* cubic GaSb: PET-OMAD-S (machine-learned potential) V/N 28.5 Å³ per atom
* hexagonal perovskite CsMgCl3, neutral V(Cl), 30-atom simulation cell: LDA (remark: doubtful) net spin magnetization integrated over the cell 0.000 μB, largest local magnetic moment (spin contribution) 0.000 μB
* Hg2Al3InTe8 in C2, #5: PBEsol+D3 formation enthalpy -0.32 eV/atom
* AgCuAl in I4mm, (100) surface, 11.0 Å film: PBE mean NN distance 2.595 Å, z_max − z_min of the slab's atomic positions 9.555 Å, shortest interatomic distance 2.465 Å
* (11-20)-oriented Sn2GeSeTe2 surface in P3m1, #156, 8.7 Å slab: PBEsol E_vac − E_CBM 4.08 eV
* In5P4As in R3m, (11-20) surface, 8.5 Å film: PBE E_vac − E_CBM 4.05 eV
* Ga2Al2AsP3 in Fmm2: HSE06+D4 calculated VBM–CBM gap 2.13 eV
* (11-20)-oriented 3R-AgInO2 surface, 9.9 Å slab: vdW-DF-cx (remark: doubtful: it includes the strain energy of another functional's geometry) surface energy 1.15 J m⁻²
* Li2TaNbO6 in I4mm, #107: PBEsol mass density 5.163 g/cm3, mean NN distance 1.937 Å, unit-cell parameter a 5.533 Å, c-axis lattice parameter 8.061 Å, mean nearest-neighbour (NN) distance of niobium for a coordination number of 5 1.945 Å, mean nearest-neighbour (NN) distance of tantalum for a coordination number of 5 1.949 Å
* TlAlF4 in P4/mmm, #123: PBEsol unit-cell parameter a 3.650 Å, c-axis lattice parameter 6.326 Å, mass density 6.055 g/cm3, mean NN distance 1.987 Å, mean nearest-neighbour (NN) distance of thallium for a coordination number of 8 2.928 Å [measured: a = 3.61, c = 6.37 Å (KAlF4 type), density = 6.09 g/cm³ (tetragonal)]
* (110)-oriented TiNiCu surface in I4mm, #107, 8.7 Å slab: LDA surface energy 2.12 J m⁻²
* Al4AsP3 in P-43m, #215: PBEsol (remark: doubtful) total (electronic + ionic) dielectric constant 10.8